KNaFeF4 [Amm2] by PW91 => net magnetic moment 0.0 μB/atom
tetragonal intermetallic FeCo2Ni [P4/mmm], +3.6% equibiaxial strain in (001) by PBEsol => net magnetic moment 1.6 μB/atom
LaMnCo [Imma], +1.5% biaxial strain in the (001) plane by PBE => net magnetic moment 1.1 μB/atom
trigonal sodium titanium manganese oxide Na4Ti3Mn2O12 [P-3] by r²SCAN => net magnetic moment 0.0 μB/atom